First-principles data

Within r2SCAN, Ho2ReC2 [Pnma] is found to have a Bader partial charge averaged over Ho sites of 1.64 e, a Bader partial charge averaged over Re sites of 0.09 e and a Bader partial charge averaged over C sites of -1.68 e.
CsZnPS4 [P21/m] was studied in r2SCAN+rVV10, where its Bader partial charge averaged over Cs sites equals 0.85 e, its Bader partial charge averaged over Zn sites equals 0.97 e, its Bader partial charge averaged over P sites equals 1.56 e and its Bader partial charge averaged over S sites equals -0.85 e.
Within r2SCAN, francium iridium hydride (Fr<sub>3</sub>IrH<sub>6</sub>) [Fm-3m, no. 225] is found to have a Bader partial charge averaged over Fr sites of 0.79 e, a Bader partial charge averaged over Ir sites of 0.12 e and a Bader partial charge averaged over H sites of -0.42 e.
Within r2SCAN, the Y-Mg-Ag compound YMg<sub>2</sub>Ag<sub>2</sub> [I4/mmm, no. 139] is found to have a Bader partial charge averaged over Y sites of 1.71 e, a Bader partial charge averaged over Mg sites of 1.37 e and a Bader partial charge averaged over Ag sites of -2.23 e.
LaSc5Zn4 [P4/mmm] was studied in r2SCAN, where its Bader partial charge averaged over La sites equals -0.23 e, its Bader partial charge averaged over Sc sites equals 1.30 e and its Bader partial charge averaged over Zn sites equals -1.56 e.
Nb3Zn3N [Fd-3m] was studied in r2SCAN, where its Bader partial charge averaged over Nb sites equals 0.99 e, its Bader partial charge averaged over Zn sites equals -0.39 e and its Bader partial charge averaged over N sites equals -1.81 e.
Within r2SCAN, tribarium tungstate (Ba<sub>3</sub>WO<sub>6</sub>) [P-1, no. 2] is found to have a Bader partial charge averaged over Ba sites of 1.58 e, a Bader partial charge averaged over W sites of 3.13 e and a Bader partial charge averaged over O sites of -1.31 e.
CuCd2V2O8 [P-1] was studied in r2SCAN+U, where its Bader partial charge averaged over Cu sites equals 1.25 e, its Bader partial charge averaged over Cd sites equals 1.42 e, its Bader partial charge averaged over V sites equals 2.29 e and its Bader partial charge averaged over O sites equals -1.08 e.
Within r2SCAN+rVV10, potassium sodium yttrium chloride (K<sub>2</sub>NaYCl<sub>6</sub>) [P2<sub>1</sub>/c, no. 14] is found to have a Bader partial charge averaged over K sites of 0.87 e, a Bader partial charge averaged over Na sites of 0.88 e, a Bader partial charge averaged over Y sites of 2.18 e and a Bader partial charge averaged over Cl sites of -0.80 e.
Within r2SCAN+rVV10, rubidium sodium tin chloride (RbNa<sub>2</sub>Sn<sub>2</sub>Cl<sub>7</sub>) [Imm2, no. 44] is found to have a Bader partial charge averaged over Rb sites of 0.91 e, a Bader partial charge averaged over Na sites of 0.89 e, a Bader partial charge averaged over Sn sites of 1.31 e and a Bader partial charge averaged over Cl sites of -0.76 e.
C<sub>8</sub>H<sub>30</sub>N<sub>4</sub>O<sub>12</sub>P<sub>4</sub> [P-1, no. 2] was studied in r2SCAN+rVV10, where its Bader partial charge averaged over C sites equals -0.14 e, its Bader partial charge averaged over H sites equals 0.31 e, its Bader partial charge averaged over P sites equals 3.63 e, its Bader partial charge averaged over O sites equals -1.51 e and its Bader partial charge averaged over N sites equals -1.17 e.
Within r2SCAN, GeS<sub>6</sub>Ta<sub>3</sub> [P6<sub>3</sub>/mcm, no. 193] is found to have a Bader partial charge averaged over Ge sites of 0.97 e, a Bader partial charge averaged over Ta sites of 1.70 e and a Bader partial charge averaged over S sites of -1.01 e.
Within r2SCAN+U, NiO<sub>6</sub>PoPt [P4<sub>2</sub>nm, no. 102] is found to have a Bader partial charge averaged over Ni sites of 1.44 e, a Bader partial charge averaged over Pt sites of 1.77 e, a Bader partial charge averaged over Po sites of 2.86 e and a Bader partial charge averaged over O sites of -1.01 e.
Within r2SCAN, IrNa<sub>2</sub>O<sub>6</sub>Te [R3, no. 146] is found to have a Bader partial charge averaged over Na sites of 0.89 e, a Bader partial charge averaged over Ir sites of 1.80 e, a Bader partial charge averaged over Te sites of 3.26 e and a Bader partial charge averaged over O sites of -1.14 e.
Within r2SCAN, the La-Y-In compound La<sub>2</sub>Y<sub>3</sub>In<sub>4</sub> [P2<sub>1</sub>/c, no. 14] is found to have a Bader partial charge averaged over La sites of 1.37 e, a Bader partial charge averaged over Y sites of 1.51 e and a Bader partial charge averaged over In sites of -1.82 e.
Within r2SCAN+rVV10, Pd3RhTe8 [C2/m] is found to have a Bader partial charge averaged over Pd sites of -0.17 e, a Bader partial charge averaged over Rh sites of -0.20 e and a Bader partial charge averaged over Te sites of 0.09 e.
C<sub>2</sub>Ca<sub>2</sub>Mn<sub>2</sub>N [C2/m, no. 12] was studied in r2SCAN, where its Bader partial charge averaged over Ca sites equals 1.41 e, its Bader partial charge averaged over Mn sites equals 0.96 e, its Bader partial charge averaged over C sites equals -1.55 e and its Bader partial charge averaged over N sites equals -1.61 e.
strontium gallium sulfide (SrGa<sub>4</sub>S<sub>7</sub>) [Pmn2<sub>1</sub>, no. 31] was studied in r2SCAN, where its Bader partial charge averaged over Sr sites equals 1.64 e, its Bader partial charge averaged over Ga sites equals 1.31 e and its Bader partial charge averaged over S sites equals -0.98 e.
C15 CaPt2 [Fd-3m] was studied in r2SCAN, where its Bader partial charge averaged over Ca sites equals 1.42 e and its Bader partial charge averaged over Pt sites equals -0.71 e.
LaMg6Cu2 [P4/mmm] was studied in r2SCAN, where its Bader partial charge averaged over La sites equals 1.43 e, its Bader partial charge averaged over Mg sites equals 0.52 e and its Bader partial charge averaged over Cu sites equals -2.29 e.
the Pd-Pt-Ga compound Pd<sub>3</sub>PtGa [Pnma, no. 62] was studied in r2SCAN, where its Bader partial charge averaged over Pd sites equals -0.13 e, its Bader partial charge averaged over Pt sites equals -0.41 e and its Bader partial charge averaged over Ga sites equals 0.79 e.
C<sub>28</sub>H<sub>26</sub>CuN<sub>4</sub>O<sub>6</sub> [P-1, no. 2] was studied in r2SCAN+rVV10, where its Bader partial charge averaged over N sites equals -1.34 e, its Bader partial charge averaged over H sites equals 0.11 e, its Bader partial charge averaged over Cu sites equals 1.14 e, its Bader partial charge averaged over C sites equals 0.31 e and its Bader partial charge averaged over O sites equals -1.24 e.
ordered Sn<sub>0.625</sub>Ge<sub>0.375</sub>Br<sub>2</sub> [Cm, no. 8] was studied in r2SCAN+rVV10, where its Bader partial charge averaged over Sn sites equals 1.18 e, its Bader partial charge averaged over Ge sites equals 1.00 e and its Bader partial charge averaged over Br sites equals -0.56 e.
ordered InBr<sub>0.8</sub>Cl<sub>0.2</sub> [R-3m, no. 166] was studied in r2SCAN+rVV10, where its Bader partial charge averaged over In sites equals 0.73 e, its Bader partial charge averaged over Br sites equals -0.72 e and its Bader partial charge averaged over Cl sites equals -0.78 e.
Within r2SCAN, Co7Zn [Fm-3m] is found to have a Bader partial charge averaged over Co sites of -0.01 e and a Bader partial charge averaged over Zn sites of 0.10 e.
ordered CaMg<sub>0.5</sub>Zn<sub>1.5</sub>Pt<sub>2</sub> [P-4m2, no. 115] was studied in r2SCAN, where its Bader partial charge averaged over Ca sites equals 1.47 e, its Bader partial charge averaged over Mg sites equals 1.56 e, its Bader partial charge averaged over Pt sites equals -1.32 e and its Bader partial charge averaged over Zn sites equals 0.26 e.
Within r2SCAN, the Ba-Mg-Ag compound Ba<sub>3</sub>Mg<sub>9</sub>Ag<sub>2</sub> [Immm, no. 71] is found to have a Bader partial charge averaged over Ba sites of 1.05 e, a Bader partial charge averaged over Mg sites of 0.27 e and a Bader partial charge averaged over Ag sites of -2.80 e.
the Cu-Ag compound CuAg<sub>3</sub> [C2/m, no. 12] was studied in r2SCAN, where its Bader partial charge averaged over Cu sites equals 0.08 e and its Bader partial charge averaged over Ag sites equals -0.03 e.
CoNi<sub>2</sub>O<sub>6</sub>Te [R3, no. 146] was studied in r2SCAN+U, where its Bader partial charge averaged over Ni sites equals 1.34 e, its Bader partial charge averaged over Co sites equals 1.45 e, its Bader partial charge averaged over Te sites equals 3.36 e and its Bader partial charge averaged over O sites equals -1.25 e.
scandium nickel nitride (Sc<sub>3</sub>NiN) [Cmcm, no. 63] was studied in r2SCAN, where its Bader partial charge averaged over Sc sites equals 1.42 e, its Bader partial charge averaged over Ni sites equals -2.27 e and its Bader partial charge averaged over N sites equals -2.00 e.
Within r2SCAN, the Ba-Sc-In compound BaScIn<sub>2</sub> [P4/mmm, no. 123] is found to have a Bader partial charge averaged over Ba sites of 1.07 e, a Bader partial charge averaged over Sc sites of 1.38 e and a Bader partial charge averaged over In sites of -1.22 e.
Within r2SCAN+rVV10, Y6NiTe5 [C2/m] is found to have a Bader partial charge averaged over Y sites of 1.65 e, a Bader partial charge averaged over Ni sites of -2.75 e and a Bader partial charge averaged over Te sites of -1.43 e.